DFT results

Experiment gives CrPt3 (Cu3Au type, Pm-3m) a saturation moment per atom of 0.545 μB (0 K, ordered state). Calculations on CrPt3 [I4/mmm] (spins up-up-down-down) with DFT (PBEsol) yield a net moment of 0.00 μB per atom.
With DFT (r2SCAN), we obtain for cubic Mg2Ge a volume of 21.4 Å³ per atom.
Calculations on LaMnSiN [P4/nmm] (spins alternating (001) planes) with hybrid DFT (HSE06) yield a calculated band gap of 0.00 eV.
When NbS2 (phase not stated) at ambient pressure is measured, the band gap is 0 eV (a metal, no gap). Calculations on 1T-NbS2 [P-3m1] (at 1 GPa) with DFT (LDA) yield a calculated band gap of 0.00 eV.
Calculations on C14H14Cl2N2O4Pt [C2/c] with DD-r2SCANH yield a calculated smallest direct gap of 5.014 eV.
With rVV10, we obtain for C4H6Te4 [P21/c] a volume of 15.7 Å³ per atom.
With MACE-MPA-0 (machine-learned potential), we obtain for Cs3Na3P2 [P3m1] a volume of 39.4 Å³ per atom.
Calculations on PuGa3 [Pm-3m] with TM yield a volume of 18.2 Å³ per atom.